First-principles data

ordered Ba0.8Ca0.2Te (space group R-3m) by r²SCAN+rVV10 => gap slope with pressure -64.0 meV/GPa, calculated gap slope with log volume 2.17 eV, calculated least direct gap slope with log volume 1.99 eV, hydrostatic bulk modulus 33.9 GPa
Sr2AlMoO6 (space group I4/mmm) by r²SCAN+U => gap slope with pressure -8.2 meV/GPa, calculated gap slope with log volume 1.51 eV, calculated least direct gap slope with log volume 1.51 eV, log moment slope with log volume 0.41, hydrostatic bulk modulus 185 GPa
Ta2SiTe4 (space group P21/c) by r²SCAN+rVV10 => gap slope with pressure -16.9 meV/GPa, calculated gap slope with log volume 0.52 eV, calculated least direct gap slope with log volume -0.35 eV, hydrostatic bulk modulus 30.8 GPa
VMoF6 (space group Fm-3m) by r²SCAN+U => gap slope with pressure -14.0 meV/GPa, calculated gap slope with log volume 1.51 eV, calculated least direct gap slope with log volume 0.73 eV, log moment slope with log volume 0.15, hydrostatic bulk modulus 108 GPa
C20H10La2O18 (space group P-1) by r²SCAN+rVV10 => gap slope with pressure 28.3 meV/GPa, calculated gap slope with log volume -1.10 eV, calculated least direct gap slope with log volume -0.93 eV, hydrostatic bulk modulus 39.0 GPa
Sr4Fe4O11 (space group Cmmm) by r²SCAN+U => gap slope with pressure 7.1 meV/GPa, calculated gap slope with log volume -1.06 eV, calculated least direct gap slope with log volume 0.16 eV, log moment slope with log volume 0.13, hydrostatic bulk modulus 149 GPa
Sc2GeSe4 (space group Fd-3m) by r²SCAN+rVV10 => gap slope with pressure -80.0 meV/GPa, calculated gap slope with log volume 4.54 eV, calculated least direct gap slope with log volume 3.79 eV, hydrostatic bulk modulus 56.7 GPa
C11H18N2O2 (space group P-1) by r²SCAN+rVV10 => gap slope with pressure -86.0 meV/GPa, calculated gap slope with log volume 1.00 eV, calculated least direct gap slope with log volume 0.63 eV, hydrostatic bulk modulus 11.6 GPa
Cs6K3GaSb4 (space group P63/mmc) by r²SCAN+rVV10 => gap slope with pressure 32.3 meV/GPa, calculated gap slope with log volume -0.51 eV, calculated least direct gap slope with log volume -0.51 eV, hydrostatic bulk modulus 15.8 GPa
C7H5AgN2 (space group P21/c) by r²SCAN+rVV10 => gap slope with pressure -238 meV/GPa, calculated gap slope with log volume 3.96 eV, calculated least direct gap slope with log volume 2.78 eV, hydrostatic bulk modulus 16.7 GPa
Ca2(C2O4)Cl2·2H2O (space group C2/m) by r²SCAN => gap slope with pressure 17.7 meV/GPa, calculated gap slope with log volume -0.77 eV, calculated least direct gap slope with log volume -0.69 eV, hydrostatic bulk modulus 43.7 GPa
marcasite-type RuAs2 (space group Pnnm) by r²SCAN => gap slope with pressure 0.0 meV/GPa, calculated gap slope with log volume -0.01 eV, calculated least direct gap slope with log volume -1.32 eV, hydrostatic bulk modulus 161 GPa